Computed values

When FeCoNiAl in No. 99 (+4.5% shear strain between [100] and [001]) is calculated with LDA, the density of states within about 0.2 eV of the Fermi level is 1.026 states/eV per atom, the mean Fermi velocity is 2.063 10⁵ m/s, the spin polarisation near the Fermi level is -60.61 % and the largest spin moment on one atom is 2.615 μB. When LiZrPt2 in No. 225 (at 4 GPa) is calculated with PW91, the density of states within about 0.2 eV of the Fermi level is 0.477 states/eV per atom and the mean Fermi velocity is 7.448 10⁵ m/s. When Ti2CdC2 in No. 99 (at 10 GPa) is calculated with PBEsol, the density of states within about 0.2 eV of the Fermi level is 0.338 states/eV per atom. When Pb2SnRuO6 in No. 123 is calculated with LDA, the density of states within about 0.2 eV of the Fermi level is 0.422 states/eV per atom. When Ta2TiC3 in No. 164 is calculated with optB88-vdW, the density of states within about 0.2 eV of the Fermi level is 0.312 states/eV per atom. We ran optB86b-vdW on GaCu2Zn in P4/mmm and found that its density of states within about 0.2 eV of the Fermi level is 0.247 states/eV per atom and its mean Fermi velocity is 11.64 10⁵ m/s. We ran PBEsol on CdSnSe2 in No. 115 (on the lattice of CdZnSe2) and found that its density of states within about 0.2 eV of the Fermi level is 0.273 states/eV per atom and its mean Fermi velocity is 3.749 10⁵ m/s. We ran PBEsol on Os2CdZn4Ga in No. 166 and found that its density of states within about 0.2 eV of the Fermi level is 0.396 states/eV per atom.